Simulation summary

When orthorhombic CoNiCuSn [Pmmm, no. 47] is calculated with DFT (PBEsol), the average DOS within approximately ±0.4 eV of the Fermi level is 0.871 states/eV per atom, the highest Γ-point phonon frequency of the simulation cell is 276.1 cm⁻¹ and the excess enthalpy over a mechanical mixture of P4/mmm Ni$_{2}$CuSn and P4/mmm Co$_{2}$CuSn is -14.61 meV per atom.
We ran HSE06 hybrid DFT on cubic ScAlRu$_{2}$ [Fm$\bar{3}$m, no. 225] and found that its average DOS within approximately ±0.4 eV of the Fermi level is 0.670 states/eV per atom.
When tetragonal Yb$_{2}$AgPtSb$_{2}$ [P$\bar{4}$m2, no. 115] is calculated with optB86b-vdW (remark: doubtful), the average DOS within approximately ±0.4 eV of the Fermi level is 0.432 states/eV per atom.
When monoclinic Sc$_{4}$Al$_{3}$Ga [Cm, no. 8] is calculated with r2SCAN meta-GGA, the average DOS within approximately ±0.4 eV of the Fermi level is 0.858 states/eV per atom and the highest Γ-point phonon frequency of the simulation cell is 356.9 cm⁻¹.
We ran HSE06 hybrid DFT on orthorhombic Y$_{4}$AsBi$_{3}$ [Cmmm, no. 65] and found that its average DOS within approximately ±0.4 eV of the Fermi level is 0.108 states/eV per atom and its highest Γ-point phonon frequency of the simulation cell is 191.2 cm⁻¹.
When trigonal WMoRhAl9 [P312] is calculated with r2SCAN+SOC, the average DOS within approximately ±0.4 eV of the Fermi level is 0.329 states/eV per atom.
When hexagonal NbW$_{4}$TiC$_{6}$ [P$\bar{6}$m2, no. 187] is calculated with PBEsol+SOC, the average DOS within approximately ±0.4 eV of the Fermi level is 0.434 states/eV per atom, the maximum spin magnetic moment on a single atom is 0.348 μB and the largest magnitude of the atomic orbital moment μ$_{L}$ is 0.019 μB.
We ran HSE06 hybrid DFT on orthorhombic TaNbV [Imma, no. 74] and found that its average DOS within approximately ±0.4 eV of the Fermi level is 0.759 states/eV per atom, its VRH shear modulus G is 57.62 GPa, its Hill-averaged Young's modulus is 158.2 GPa, its highest Γ-point phonon frequency of the simulation cell is 358.8 cm⁻¹, its excess enthalpy over a mechanical mixture of Fd$\bar{3}$m TaV$_{2}$ and Fd$\bar{3}$m TaNb$_{2}$ is 26.84 meV per atom and its Poisson's ratio (Voigt–Reuss–Hill average) is 0.373.
We ran DFT (PBEsol) on monoclinic Pd$_{3}$NaAg$_{2}$O$_{6}$ [P2/m, no. 10] and found that its average DOS within approximately ±0.4 eV of the Fermi level is 0.425 states/eV per atom, its VRH shear modulus G is 16.09 GPa, its Hill-averaged Young's modulus is 46.07 GPa, its Poisson's ratio (Voigt–Reuss–Hill average) is 0.432, its v$_{L}$ (polycrystal) is 4.439 km s⁻¹ and its v$_{t}$ (polycrystal) is 1.538 km s⁻¹.
When tetragonal Sc$_{2}$ZrZnC [P4/mmm, no. 123] is calculated with HSE03, the average DOS within approximately ±0.4 eV of the Fermi level is 0.541 states/eV per atom and the highest Γ-point phonon frequency of the simulation cell is 570.6 cm⁻¹.
When In5Ga2As3Bi4 [R3m] is calculated with r2SCAN+SOC, the average DOS within approximately ±0.4 eV of the Fermi level is 0.107 states/eV per atom.
We ran r2SCAN meta-GGA on Ni6InSn5 [R32] and found that its average DOS within approximately ±0.4 eV of the Fermi level is 0.495 states/eV per atom and its highest Γ-point phonon frequency of the simulation cell is 252.8 cm⁻¹.
When cubic La$_{3}$InC [Pm$\bar{3}$m, no. 221] is calculated with HSE06 hybrid DFT, the average DOS within approximately ±0.4 eV of the Fermi level is 0.479 states/eV per atom and the highest Γ-point phonon frequency of the simulation cell is 395.0 cm⁻¹.
We ran DFT (PBEsol) on WC-type zirconium monosulfide [P$\bar{6}$m2, no. 187] and found that its average DOS within approximately ±0.4 eV of the Fermi level is 0.223 states/eV per atom.
When tetragonal Ba$_{4}$GeP [P4/mmm, no. 123] is calculated with SCAN, the average DOS within approximately ±0.4 eV of the Fermi level is 0.521 states/eV per atom.
When Cu4Ni2Sn3Sb3 [R32] is calculated with HSE06 hybrid DFT, the average DOS within approximately ±0.4 eV of the Fermi level is 0.328 states/eV per atom.
We ran WC on orthorhombic CaPtGa$_{2}$Sn [Fmm2, no. 42] and found that its average DOS within approximately ±0.4 eV of the Fermi level is 0.360 states/eV per atom.
We ran DFT (PBEsol) on monoclinic CSi$_{3}$ [Cm, no. 8] and found that its average DOS within approximately ±0.4 eV of the Fermi level is 0.130 states/eV per atom and its highest Γ-point phonon frequency of the simulation cell is 742.7 cm⁻¹.
When ordered TiTa0.5Nb0.5Cu4 [C2/m] (+2% biaxial strain in the (010) plane) is calculated with HSE06 hybrid DFT, the average DOS within approximately ±0.4 eV of the Fermi level is 0.323 states/eV per atom, the E$_{strain}$ is 10.76 meV per atom and the mean biaxial stress (tension positive) is 6.226 GPa.
When Al6N2P2SbAs [P1] is calculated with DFT (PBEsol), the average DOS within approximately ±0.4 eV of the Fermi level is 0.096 states/eV per atom, the VRH shear modulus G is 47.01 GPa, the Hill-averaged Young's modulus is 121.0 GPa, the Poisson's ratio (Voigt–Reuss–Hill average) is 0.286, the v$_{L}$ (polycrystal) is 6.701 km s⁻¹ and the v$_{t}$ (polycrystal) is 3.666 km s⁻¹.
When anti-ThCr2Si2-type La$_{2}$BiO$_{2}$ is calculated with MS-PBEl, the average DOS within approximately ±0.4 eV of the Fermi level is 0.156 states/eV per atom.
When tetragonal Co$_{5}$IrNi$_{2}$Si$_{4}$ [I$\bar{4}$2m, no. 121] is calculated with r2SCAN meta-GGA, the average DOS within approximately ±0.4 eV of the Fermi level is 0.911 states/eV per atom, the highest Γ-point phonon frequency of the simulation cell is 453.2 cm⁻¹ and the excess enthalpy over a mechanical mixture of P$\bar{4}$m2 Ir$_{3}$NiSi$_{2}$ and P$\bar{4}$m2 Co$_{3}$NiSi$_{2}$ is 6.008 meV per atom.
We ran HSE06 hybrid DFT on orthorhombic Hf$_{2}$PdSi$_{2}$ [Immm, no. 71] and found that its average DOS within approximately ±0.4 eV of the Fermi level is 0.408 states/eV per atom.
We ran HSE06 hybrid DFT on tetragonal Ti$_{2}$PbO$_{2}$ [I4/mmm, no. 139] (remark: doubtful: the cell isn't fully relaxed) and found that its average DOS within approximately ±0.4 eV of the Fermi level is 0.162 states/eV per atom, its DOS spin polarization near E$_{F}$ is 31.50 % and its maximum spin magnetic moment on a single atom is 0.734 μB.
When orthorhombic CoNi$_{3}$V$_{2}$Si$_{6}$ [Fmm2, no. 42] is calculated with r2SCAN meta-GGA, the average DOS within approximately ±0.4 eV of the Fermi level is 0.498 states/eV per atom, the highest Γ-point phonon frequency of the simulation cell is 407.0 cm⁻¹ and the excess enthalpy over a mechanical mixture of P$\bar{4}$m2 Co$_{2}$VSi$_{3}$ and P$\bar{4}$m2 Ni$_{2}$VSi$_{3}$ is -22.73 meV per atom.
We ran AM05 on tetragonal Ca$_{3}$MgRh$_{4}$N$_{4}$ [I$\bar{4}$2m, no. 121] and found that its average DOS within approximately ±0.4 eV of the Fermi level is 0.433 states/eV per atom and its excess enthalpy over a mechanical mixture of P42/mmc CaRhN and P42/mmc MgRhN is -0.120 meV per atom.
We ran DFT (PBEsol) on Al2In2PAs3 [C2/m] and found that its average DOS within approximately ±0.4 eV of the Fermi level is 0.416 states/eV per atom, its highest Γ-point phonon frequency of the simulation cell is 260.6 cm⁻¹ and its excess enthalpy over a mechanical mixture of C2/m In$_{4}$PAs$_{3}$ and C2/m Al$_{4}$PAs$_{3}$ is 23.21 meV per atom.
We ran r2SCAN meta-GGA on orthorhombic Mg$_{3}$Y$_{6}$Cu$_{2}$Ni [Cmmm, no. 65] and found that its average DOS within approximately ±0.4 eV of the Fermi level is 0.703 states/eV per atom.
When rock-salt GaTe [Fm-3m] is calculated with AM05, the average DOS within approximately ±0.4 eV of the Fermi level is 0.367 states/eV per atom.
We ran DFT (PBEsol) on perovskite Ti$_{3}$AlC and found that its average DOS within approximately ±0.4 eV of the Fermi level is 0.655 states/eV per atom.
When SiGe [I213] is calculated with rev-vdW-DF2, the average DOS within approximately ±0.4 eV of the Fermi level is 0.179 states/eV per atom.
When tetragonal TaNbCo$_{6}$Al$_{4}$ [I4/mmm, no. 139] is calculated with DFT (PBEsol), the average DOS within approximately ±0.4 eV of the Fermi level is 0.588 states/eV per atom, the VRH shear modulus G is 114.2 GPa, the Hill-averaged Young's modulus is 289.6 GPa, the highest Γ-point phonon frequency of the simulation cell is 405.1 cm⁻¹, the excess enthalpy over a mechanical mixture of P4/mmm NbCo$_{3}$Al$_{2}$ and P4/mmm TaCo$_{3}$Al$_{2}$ is -0.040 meV per atom and the Poisson's ratio (Voigt–Reuss–Hill average) is 0.269.